Computed values

With DFT-r2SCAN, we obtain for Au12 Sr2 Zn5 [R-3m, no. 166] a real permittivity ε′ at 633 nm of -17 and an Im(ε) at 633 nm of 9.9.
Calculations on Al3 Pd2 Sc1 [P6/mmm, no. 191] with DFT-r2SCAN yield a real permittivity ε′ at 633 nm of 0.57 and an Im(ε) at 633 nm of 11.
Calculations on Ag5 Ru1 Y6 [Cmmm, no. 65] with DFT-r2SCAN yield a real permittivity ε′ at 633 nm of -2.7 and an Im(ε) at 633 nm of 10.
Calculations on As1 Cu6 [R-3m, no. 166] with DFT-r2SCAN yield a real permittivity ε′ at 633 nm of -3.8 and an Im(ε) at 633 nm of 21.
With DFT-r2SCAN, we obtain for rock-salt ScS a real permittivity ε′ at 633 nm of -5.9 and an Im(ε) at 633 nm of 2.2.
With DFT-r2SCAN, we obtain for Ca1 In5 Mg2 [I4/mmm, no. 139] a real permittivity ε′ at 633 nm of -29 and an Im(ε) at 633 nm of 20.
Calculations on SrY5Te6 [C2/m] with r2SCAN+rVV10 yield a real permittivity ε′ at 633 nm of -0.71 and an Im(ε) at 633 nm of 2.4.
With r2SCAN+rVV10, we obtain for Ba1 Bi1 Pt1 [P-6m2, no. 187] a real permittivity ε′ at 633 nm of -2.1 and an Im(ε) at 633 nm of 8.2.